{"formula": "barium indium oxide", "sg": "Ima2", "case": "uniaxial [100] strain of -2.25%", "xc": "GGA-PBEsol", "E_strained − E_unstrained [meV atom⁻¹]": 2.411, "σ (uniaxial, tension positive) [GPa]": -1.972}